At the HSE06 ΔSCF on r2SCAN+rVV10 geometries level, a surface Zr atom (bonded to 7 O, and to F of the adsorbate; 0.9 Å below the adsorbate-free surface's top heavy atom) beside reacted XeF2 (split into Xe (with no bond to the surface) and 2 × F (on Zr)) on (1̄11)-oriented monoclinic ZrO₂ after surface hydroxylation (4.5 × 10¹⁴ OH/cm² in bridging sites) (surface coverage 0.75 nm⁻²) (remark: its lab check passed, but had no case like this; other products may be lower; less sure for a transition metal in a compound) shows a Zr 3d5/2 CLS relative to the substrate component of 0.36 eV.

At the HSE06 ΔSCF on r2SCAN+rVV10 geometries level, a Zr atom (in Cl2Zr; bonded to 2 Cl, and to 2 O of the surface) of the adsorbed product of the step O-H* + O-ZrCl3* → (O)2ZrCl2* + HCl (earlier: ZrCl4 binds at O-H and loses Cl as HCl) on amorphous SiO2 with 4.1 OH per nm² (coverage 0.69 per nm²) (remark: not checked against measurements; one small patch, and a learned potential made the glass; the surface is metastable, as it has a lower form; the product may have lower forms; less sure for a transition metal in a compound) shows a Zr 3d5/2 CLS relative to Zr coordinated to 4 Cl in an isolated ZrCl₄ molecule of -0.73 eV.